Relaxed structures from a DFT study of an ordered alloy with Si on 1 of 8 Al sites in AlN (P63mc); wurtzite structure, neutral Al7SiN8 cell of symmetry P3m1, in shear on (10-10) along [-12-10]

They can include metastable forms, forms that only their symmetry keeps from distorting, and reference structures, such as a clean host or a free molecule. Many lattices were held, and may come from another functional.

The crystal with its guest (Al7SiN8, net moment 1 μB), relaxed in r2SCAN with the lattice free:
{"group": "P3m1", "cell": {"a": 6.204, "c": 5.128}, "sites": [["Al", "1a", 0, 0, 0.5014], ["Al", "3d", 0.0088, 0.5044, 0.5028], ["Al", "3d", 0.1659, 0.3319, 0.9984], ["N", "1a", 0, 0, 0.1262], ["N", "1c", "2/3", "1/3", 0.4808], ["N", "3d", 0.0116, 0.5058, 0.126], ["N", "3d", 0.1657, 0.3314, 0.6277], ["Si", "1c", "2/3", "1/3", 0.1109]]}

The crystal with its guest (Al7SiN8, net moment 1 μB), relaxed in r2SCAN with the lattice free:
{"group": "Cm", "cell": {"a": 10.609, "b": 6.177, "c": 5.034, "beta": 90.37}, "sites": [["Al", "2a", 0.1654, 0.5, 0.4975], ["Al", "2a", 0.1667, 0, 0.5123], ["Al", "2a", 0.3299, 0.5, 0.9901], ["Al", "4b", 0.0811, 0.2616, 0.0087], ["Al", "4b", 0.4153, 0.2517, 0.4909], ["N", "2a", 0.1671, 0.5, 0.8686], ["N", "2a", 0.1784, 0, 0.8963], ["N", "2a", 0.3307, 0, 0.3684], ["N", "2a", 0.332, 0.5, 0.3647], ["N", "4b", 0.0833, 0.2463, 0.3868], ["N", "4b", 0.4106, 0.2491, 0.8674], ["Si", "2a", 0.3491, 0, 0.0105]]}
